Calculated properties

Q: What does optB88-vdW give for an atomically thin sheet of Ge1 Hf1 Si1 Te8 Zr1 (-1% uniaxial strain along the shortest lattice vector)?
A: The mean electron effective mass is 0.49 m_e.

Task: estimate the GLLB-SC result for marcasite-type osmium diantimonide (-1% uniaxial strain parallel to [100]).
Answer: mean electron effective mass 0.69 m_e

Task: estimate the GGA-PBEsol result for hexagonal Br1 K3 Mo2 O7 (#194) (remark: doubtful).
Answer: mean electron effective mass 3.37 m_e

Task: estimate the r²SCAN result for tetragonal Ba2 O9 Sr1 Ti3 (#99) (under biaxial strain of -2.4% in the (001) plane).
Answer: mean electron effective mass 0.71 m_e